compound, system, theory, remark, standard Gibbs energy change at 25 °C [kJ/mol]
"aqueous conversion of [Ce(NCS)(H2O)7]²⁺ (dodecahedral, doublet, ligand bound by 1 N) to [Ce(NCS)(H2O)8]²⁺ (capped square antiprismatic, doublet, ligand bound by 1 N)", "balanced by liquid water; ligand, in any protonation state: thiocyanate", PBE0-D3(BJ)/SMD//B3LYP-D4 with no outer waters, not checked against measurements, 5.7
"aqueous conversion of [Pt(C6H5N3)(OH)4(H2O)] (octahedral, singlet, ligand bound by 1 ring N, protonated at ring N) to [Pt(C6H4N3)(OH)3(H2O)2] (octahedral, singlet, ligand bound by 1 ring N)", "balanced by liquid water; ligand, in any protonation state: benzotriazole", ωB97M-V/SMD//B3LYP-D4 with no outer waters, not checked against measurements, 4.7
"aqueous conversion of [Fe(NH2OH)2(H2O)4]²⁺ (octahedral, quintet, ligand bound by 1 O on N and 1 amine N, protonated at O on N and amine N) to [Fe(NH2OH)2(H2O)4]²⁺ (octahedral, quintet, ligand bound by 2 O on N, protonated at amine N ×2)", "ligand, in any protonation state: hydroxylamine", ωB97M-V/SMD//B3LYP-D4 with no outer waters, not checked against measurements, 15.1
"aqueous conversion of [Ti(H3SiO4)2(OH)3(H2O)]⁻ (octahedral, singlet, ligand bound by 2 O, protonated at O ×6) to [Ti(H3SiO4)2(OH)3]⁻ (trigonal bipyramidal, singlet, ligand bound by 2 O, protonated at O ×6)", "balanced by liquid water; ligand, in any protonation state: silicate", LC-ωPBE-D3(BJ)/SMD//B3LYP-D4 with no outer waters, not checked against measurements, -10.4
"the aqueous conversion of [CuI2(H2O)]⁻ (distorted trigonal planar, singlet) to [CuI2]⁻ (linear, singlet)", balanced by liquid water, ωB97M-V/SMD//B3LYP-D4 with no outer waters, not checked against measurements, -9.8
"aqueous conversion of [TiCl2(OH)2(H2O)2]⁻ (distorted octahedral, doublet) to [TiCl2(OH)2]⁻ (tetrahedral, doublet)", water in the balanced reaction taken as liquid, PBE0-D3(BJ)/SMD//B3LYP-D4 with no outer waters, not checked against measurements, 0.5
"aqueous conversion of [La(C6H4O2)(OH)(H2O)4] (distorted pentagonal bipyramidal, singlet, ligand bound by 2 phenolic O) to [La(C6H4O2)(OH)(H2O)3] (trigonal prismatic, singlet, ligand bound by 2 phenolic O)", "balanced by liquid water; ligand, in any protonation state: catecholate", PBE0-D3(BJ)/SMD//B3LYP-D4 with no outer waters, not checked against measurements, -12.5
"aqueous conversion of [CeF4(H2O)3]⁻ (distorted capped trigonal prismatic, doublet) to [CeF4(H2O)2]⁻ (octahedral, doublet)", water in the balanced reaction taken as liquid, PBE0-D3(BJ)/SMD//B3LYP-D4 with no outer waters, not checked against measurements, -13.3
"aqueous conversion of [SnCl2(H2O)] (trigonal pyramidal, singlet) to [SnCl2(H2O)2] (seesaw, singlet)", water in the balanced reaction taken as liquid, ωB97M-V/SMD//B3LYP-D4 with no outer waters, not checked against measurements, 2.6
"aqueous conversion of [TeO(C3H3O4)2(OH)3]⁻ (octahedral, singlet, ligand bound by 2 carboxyl O, protonated at carboxyl O ×2) to [Te(C3H2O4)(C3H3O4)(OH)4]⁻ (octahedral, singlet, ligand bound by 2 carboxyl O, protonated at carboxyl O)", "balanced by liquid water; ligand, in any protonation state: malonate", LC-ωPBE-D3(BJ)/SMD//B3LYP-D4 with no outer waters, not checked against measurements, 11.2
"aqueous conversion of [WO2(C2H3O2)(OH)(H2O)2] (distorted octahedral, singlet, ligand bound by 1 carboxyl O) to [WO2(C2H4O2)(OH)2(H2O)] (octahedral, singlet, ligand bound by 1 carboxyl O, protonated at carboxyl O)", "balanced by liquid water; ligand, in any protonation state: acetate", ωB97M-V/SMD//B3LYP-D4 with no outer waters, not checked against measurements, -5.0
"aqueous conversion of [Ru(C6H4O2)2(OH)(H2O)]²⁻ (octahedral, doublet, ligand bound by 4 phenolic O) to [Ru(C6H4O2)2(OH)]²⁻ (square pyramidal, quartet, ligand bound by 4 phenolic O)", "balanced by liquid water; ligand, in any protonation state: catecholate", r2SCAN-D4/SMD//B3LYP-D4 with no outer waters, not checked against measurements, 40.5